Calculated properties

crystal, space group, system, theory, remark, orientation-averaged phonon thermal conductivity at 300 K calculated with the HSE06 hybrid functional [W m-1 K-1], HSE06 Boltzmann-transport lattice thermal conductivity κl along the poorest-conducting direction at 300 K [W m-1 K-1], max/min LTC anisotropy at 300 K (DFT-HSE06 + BTE)
V2SiO4, #227, temperature: 300, Boltzmann equation in the hybrid HSE06, without scattering by spins, 32.8, 32.77, 1.00